Simulation summary

formula & symmetry & system & theory & remark & result \\
\hline
HfRhNiZn(100) surface & I-4m2, No. 119 & 10.1 Å film & optB86b-vdW & - & density of states within about 0.2 eV of the Fermi level 0.559 states/eV per atom \\
HfGe & Cmcm, No. 63 & - & r2SCAN & - & density of states within about 0.2 eV of the Fermi level 0.325 states/eV per atom; mean Fermi velocity 4.625 10⁵ m/s \\
hR24-WB3 & R-3m & (10-10) surface, 4.5 Å film & r2SCAN & - & density of states within about 0.2 eV of the Fermi level 0.340 states/eV per atom \\
In2AlTe4 & I-42m & (101) surface, 5.7 Å film & r2SCAN & - & density of states within about 0.2 eV of the Fermi level 0.739 states/eV per atom \\
TiMn2Sb(110) surface & Fm-3m, No. 225 & 4.2 Å film & PBEsol+SOC & doubtful & density of states within about 0.2 eV of the Fermi level 0.801 states/eV per atom; largest spin moment on one atom 2.029 μB; largest orbital moment on one atom, in size 0.022 μB \\
Sr2SnSb2 & P4/mbm & - & HSE06 & doubtful & density of states within about 0.2 eV of the Fermi level 0.499 states/eV per atom \\
CaAg2Sn(001) surface & Pmmn, No. 59 & 10.6 Å film & LDA (VWN) & - & density of states within about 0.2 eV of the Fermi level 0.287 states/eV per atom \\
VRuNiGa(100) surface & I-4m2, No. 119 & 7.6 Å film & r2SCAN & - & density of states within about 0.2 eV of the Fermi level 0.718 states/eV per atom \\